- Ga$_7$Se$_{10}$ (space group R32, rhombohedral), H$_{i}$, at the defect's most favorable μ limit: r²SCAN+rVV10 with HSE06 band edges formation energy with Fermi level at valence band top (charge +1) 0.09 eV, formation energy with Fermi level at valence band top (charge 0) 2.15 eV, formation energy with Fermi level at valence band top (charge -1) 3.83 eV
- Mo$_2$Se$_3$S (space group P$\bar{6}$m2, hexagonal): r²SCAN+rVV10 energy above hull 9 meV/atom, cohesive energy 4.67 eV/atom, density 6.39 g/cm³
- Dy$_2$OS$_2$ (space group P2$_1$/c, monoclinic), N$_{S}$, on the 4e position, fractional coordinates 0.42, 0.22, 0.47: r²SCAN with HSE06 band edges emission width at 300 K (electron capture at charge 0) 0.59 eV
- monoclinic zirconium dioxide (space group P2$_1$/c, monoclinic), C$_{O}$, on the 4e position, fractional coordinates 0.43, 0.17, 0.66: r²SCAN with HSE06 band edges (remark: further charges may be stable) unpaired electrons (charge +4) 0.00, unpaired electrons (charge +3) 1, unpaired electrons (charge +1) 1, unpaired electrons (charge -1) 1, unpaired electrons (charge -2) 0.00